ordered MgTe0.25S0.75 (Amm2, orthorhombic) by LDA (VWN) (remark: doubtful: it includes the strain energy of another functional's geometry) → energy of mixing from MgTe and MgS in the P42/mnm structure 33.61 meV/atom
Mg4Te3S (Amm2) by PBEsol (remark: doubtful: the cell and its end members may not have kept one structure) → energy of mixing from MgTe and MgS in the P42/mnm structure 31.81 meV/atom